First-principles data

[PBE0-D3(BJ)//ωB97X-D3(BJ)] the gas-phase dissociative electron attachment e⁻ + MoO2Cl2(thf) → MoO2Cl2⁻ + THF, thf: tetrahydrofuran (remark: not checked against measurements): reaction threshold energy from thermochemistry at 0 K = -2.08 eV
[B2GP-PLYP-D3(BJ)//ωB97X-D3(BJ)] gas-phase dissociative electron attachment e⁻ + Nb(SiMe3)Cl4 → Nb(SiMe3)Cl3 + Cl⁻ (remark: not checked against measurements): reaction threshold energy from thermochemistry at 0 K = -0.05 eV
[r2SCAN-D4//ωB97X-D3(BJ)] the gas-phase ion-pair formation e⁻ + CrCpF → CrCp⁺ + F⁻ + e⁻ (remark: not checked against measurements): reaction threshold energy from thermochemistry at 0 K = 8.72 eV
[ωB97M-V//ωB97X-D3(BJ)] gas-phase ion-pair formation e⁻ + ScCl2(NMe2) → ScCl(NMe2)⁺ + Cl⁻ + e⁻ (remark: not checked against measurements): reaction threshold energy from thermochemistry at 0 K = 7.81 eV
[r2SCAN-D4//ωB97X-D3(BJ)] gas-phase ion-pair formation e⁻ + BMe2(SiMe3) → BMe2⁺ + SiMe3⁻ + e⁻ (remark: not checked against measurements): reaction threshold energy from thermochemistry at 0 K = 8.74 eV
[CCSD(T)//ωB97X-D3(BJ)] gas-phase ion-pair formation e⁻ + GaMe2Ph → GaMe2⁺ + Ph⁻ + e⁻ (remark: not checked against measurements): reaction threshold energy from thermochemistry at 0 K = 8.68 eV
[CCSD(T)//ωB97X-D3(BJ)] gas-phase dissociative ionization e⁻ + MoCl3(NCMe) → MoCl2(NCMe)⁺ (rearranged) + Cl + 2 e⁻, NCMe: acetonitrile (remark: not checked against measurements): reaction threshold energy from thermochemistry at 0 K = 10.53 eV
[CCSD(T)//ωB97X-D3(BJ)] gas-phase dissociative electron attachment e⁻ + NiCl2(OMe2) → NiCl(OMe2) + Cl⁻ (remark: not checked against measurements): reaction threshold energy from thermochemistry at 0 K = -0.32 eV
[B2GP-PLYP-D3(BJ)//ωB97X-D3(BJ)] gas-phase dissociative ionization e⁻ + NbHEt4 → NbHEt3 + C2H5⁺ + 2 e⁻ (remark: not checked against measurements): reaction threshold energy from thermochemistry at 0 K = 10.08 eV
[ωB97M-V//ωB97X-D3(BJ)] gas-phase ion-pair formation e⁻ + Y(allyl)3 → Y(allyl)2⁺ + allyl⁻ + e⁻ (remark: not checked against measurements): reaction threshold energy from thermochemistry at 0 K = 7.72 eV
[CCSD(T)//ωB97X-D3(BJ)] the gas-phase dissociative electron attachment e⁻ + InMe2(SiMe3) → InMe2 + SiMe3⁻ (remark: not checked against measurements): reaction threshold energy from thermochemistry at 0 K = 1.77 eV
[r2SCAN-D4//ωB97X-D3(BJ)] gas-phase ion-pair formation e⁻ + Mo(NtBu)(NMe2) → Mo(NtBu)⁻ + NMe2⁺ (rearranged) + e⁻ (remark: not checked against measurements): reaction threshold energy from thermochemistry at 0 K = 8.78 eV
[PBE0-D3(BJ)//ωB97X-D3(BJ)] DD process e⁻ + ScCl3(NC5H5) → ScCl2(NC5H5)⁺ + Cl⁻ + e⁻ in the gas phase, py: pyridine (remark: not checked against measurements): reaction threshold energy from thermochemistry at 0 K = 7.41 eV
[r2SCAN-D4//ωB97X-D3(BJ)] gas-phase electron-impact process MoO2Cl2·THF + e⁻ → MoOCl2·THF + O⁺ + 2 e⁻, thf: tetrahydrofuran (remark: not checked against measurements; a ground state's spin is unsure): reaction threshold energy from thermochemistry at 0 K = 19.65 eV
[ωB97M-V//ωB97X-D3(BJ)] gas-phase dissociative ionization e⁻ + Zr(NMe2)3(SMe) → Zr(NMe2)2(SMe) + NMe2⁺ (rearranged) + 2 e⁻ (remark: not checked against measurements): reaction threshold energy from thermochemistry at 0 K = 9.61 eV
[CCSD(T)//ωB97X-D3(BJ)] gas-phase dissociative electron attachment e⁻ + Si(allyl)Cl3 → Si(allyl)Cl2⁻ + Cl (remark: not checked against measurements): reaction threshold energy from thermochemistry at 0 K = 2.39 eV
[PBE0-D3(BJ)//ωB97X-D3(BJ)] gas-phase dissociative electron attachment e⁻ + GaMe3(thf) → GaMe2(thf)⁻ (as loosely held pieces) + CH3, thf: tetrahydrofuran (remark: not checked against measurements): reaction threshold energy from thermochemistry at 0 K = 2.55 eV
[r2SCAN-D4//ωB97X-D3(BJ)] gas-phase dissociative ionization e⁻ + SiF3(iPr-amd) → SiF3⁺ + iPr-amd + 2 e⁻, iPr-amd: N,N'-diisopropylacetamidinato (remark: not checked against measurements): reaction threshold energy from thermochemistry at 0 K = 13.72 eV
[r2SCAN-D4//ωB97X-D3(BJ)] the gas-phase dissociative electron attachment e⁻ + Ru(vtms)(CO)4 → Ru(vtms)(CO)3⁻ (rearranged) + CO, vtms: vinyltrimethylsilane (remark: not checked against measurements): reaction threshold energy from thermochemistry at 0 K = -0.50 eV
[r2SCAN-D4//ωB97X-D3(BJ)] gas-phase dissociative electron attachment e⁻ + B(NH2)(NHtBu)2 → B(NHtBu)2⁻ + NH2 (remark: not checked against measurements): reaction threshold energy from thermochemistry at 0 K = 4.73 eV
[r2SCAN-D4//ωB97X-D3(BJ)] gas-phase ion-pair formation e⁻ + PdCp2 → PdCp⁺ + Cp⁻ + e⁻ (remark: not checked against measurements; a ground state's spin is unsure): reaction threshold energy from thermochemistry at 0 K = 7.74 eV
[ωB97M-V//ωB97X-D3(BJ)] electron-impact cracking of Y(NCO)3 gas to Y(NCO)2⁺ + NCO + 2e⁻ (remark: not checked against measurements): reaction threshold energy from thermochemistry at 0 K = 11.65 eV
[r2SCAN-D4//ωB97X-D3(BJ)] gas-phase dissociative electron attachment e⁻ + Cu(OH)(iPr-amd) → Cu(iPr-amd)⁻ (rearranged) + OH, iPr-amd: N,N'-diisopropylacetamidinato (remark: not checked against measurements; the double hybrid and the other functionals disagree): reaction threshold energy from thermochemistry at 0 K = 2.48 eV
[CCSD(T)//ωB97X-D3(BJ)] gas-phase ion-pair formation e⁻ + SbMe2Ph → SbMePh⁺ + CH3⁻ + e⁻ (remark: not checked against measurements): reaction threshold energy from thermochemistry at 0 K = 9.47 eV
[r2SCAN-D4//ωB97X-D3(BJ)] gas-phase dissociative ionization e⁻ + NbPhCl4 → NbPhCl3⁺ + Cl + 2 e⁻ (remark: not checked against measurements): reaction threshold energy from thermochemistry at 0 K = 10.18 eV
[ωB97M-V//ωB97X-D3(BJ)] gas-phase dissociative electron attachment e⁻ + SbH(tBu)2 → Sb(tBu)2⁻ + H (remark: not checked against measurements): reaction threshold energy from thermochemistry at 0 K = 1.68 eV
[PBE0-D3(BJ)//ωB97X-D3(BJ)] the gas-phase dissociative ionization e⁻ + BCl2(hfac) → BCl2⁺ + hfac + 2 e⁻, hfac: hexafluoroacetylacetonato (remark: not checked against measurements): reaction threshold energy from thermochemistry at 0 K = 12.84 eV
[CCSD(T)//ωB97X-D3(BJ)] the gas-phase ion-pair formation e⁻ + Rh(EtCp) → Rh⁺ + EtCp⁻ + e⁻ (remark: not checked against measurements; an atom's spin-orbit lowering may be too small): reaction threshold energy from thermochemistry at 0 K = 8.99 eV
[CCSD(T)//ωB97X-D3(BJ)] gas-phase ion-pair formation e⁻ + InCl2(SMe) → InCl2⁻ + SMe⁺ (rearranged) + e⁻ (remark: not checked against measurements): reaction threshold energy from thermochemistry at 0 K = 7.35 eV
[B2GP-PLYP-D3(BJ)//ωB97X-D3(BJ)] gas-phase dissociative ionization e⁻ + Co(CO)(NO)(PMe3) → Co(NO)(PMe3) + CO⁺ + 2 e⁻ (remark: not checked against measurements): reaction threshold energy from thermochemistry at 0 K = 15.67 eV
[ωB97M-V//ωB97X-D3(BJ)] gas-phase dissociative ionization e⁻ + Pt(OH)(hfac) → Pt(hfac) + OH⁺ + 2 e⁻, hfac: hexafluoroacetylacetonato (remark: not checked against measurements): reaction threshold energy from thermochemistry at 0 K = 16.35 eV
[ωB97M-V//ωB97X-D3(BJ)] gas-phase dissociative electron attachment e⁻ + SiCl3(hmds) → SiCl2(hmds)⁻ + Cl, hmds: bis(trimethylsilyl)amido (remark: not checked against measurements): reaction threshold energy from thermochemistry at 0 K = 2.29 eV